| compound | system | theory | remark | upper temperature limit of the ALD window (scanned from 50 to 400 °C) [°C] |
|---|---|---|---|---|
| thermally activated ALD of rhodium on Rh(100) with [RhCp(η4-butadiene)] in the first half-cycle and O3 in the second | doses: 10 Pa for 2 s then 100 Pa for 10 s, with 5 s purges | a mean-field microkinetic model on r2SCAN+rVV10//rev-vdW-DF2 (worse than guessing on published processes) | this model missed its lab check; the precursor already loosens a ligand as it lands; the model has no sink for the precursor's carbon, so any that stays limits growth; no sign that the precursor is stable; saturation is unsure, as dense layers rebuild the surface | 400 |